First-principles data

Q: What does r2SCAN give for monoclinic strontium lead platinum oxide (Sr2PbPtO6) [P2_1/c, monoclinic]?
A: The energy above hull is 19 meV/atom, the cohesive energy is 4.72 eV/atom, the density is 8.21 g/cm³ and the formation energy with spin-orbit coupling is -1.797 eV/atom.

Task: estimate the r2SCAN result for Y2IrGe [P21/m].
Answer: resistivity times mean free path along worst axis 33.6 ×10⁻¹⁶ Ω m²

Task: estimate the r2SCAN result for orthorhombic intermetallic YCoZn [Pnma, orthorhombic].
Answer: plasma frequency 2.55 eV, rms Fermi velocity 2.53 ×10⁵ m/s, resistivity times mean free path 20.5 ×10⁻¹⁶ Ω m², lowest plasma frequency 2.09 eV, highest plasma frequency 3.02 eV and resistivity times mean free path along best axis 14.6 ×10⁻¹⁶ Ω m²

Task: estimate the r2SCAN+rVV10 result for CsDyZnTe3 [Cmcm].
Answer: elastic constant (C11) 56.1 GPa, elastic constant (C12) 13.7 GPa, elastic constant (C13) 8.9 GPa, elastic constant (C22) 28.5 GPa, elastic constant (C23) 10.8 GPa and elastic constant (C33) 69.9 GPa